Calculated properties

DFT-r2SCAN gives CsHg2Br5 in P21/m a net moment of 0.00 μB/atom. r²SCAN+rVV10 gives BaHf4S8 in No. 166 a net moment of 0.00 μB/atom. DFT-r2SCAN gives ZrTiSb in I4/mmm a net moment of 0.00 μB/atom. DFT-r2SCAN predicts that chalcopyrite CuGaS2 has a net moment of 0.00 μB/atom. r²SCAN+U gives CdNi2TeO6 in No. 146 a net moment of 0.00 μB/atom. r²SCAN+rVV10 gives LaSn2 in No. 63 a net moment of 0.00 μB/atom. r²SCAN+rVV10 predicts that Gd3YO6 in No. 148 has a net moment of 0.00 μB/atom. r²SCAN+rVV10 predicts that Hg3Cd8ReTe12 in No. 1 has a net moment of 0.12 μB/atom. r²SCAN+rVV10 predicts that SrPd2In in No. 33 has a net moment of 0.00 μB/atom. r²SCANh gives CuBe7Sn8As16 in I-4 a net moment of 0.00 μB/atom. r²SCANh gives RbCuZrTe3 in No. 63 a net moment of 0.00 μB/atom. DFT-r2SCAN gives BaNd2ZnO5 in No. 140 (remark: 4f moments left out) a net moment of 0.00 μB/atom. DFT-r2SCAN gives Mg3Pt4Al in P4/mmm a net moment of 0.00 μB/atom. DFT-r2SCAN gives Mg3Ta2O8 in No. 166 a net moment of 0.00 μB/atom. DFT-r2SCAN predicts that Mo2Ga2C in No. 194 has a net moment of 0.00 μB/atom. r²SCAN+rVV10 gives MnSb7As24Te48 in No. 8 (remark: the magnetic order is undecided) a net moment of 0.05 μB/atom.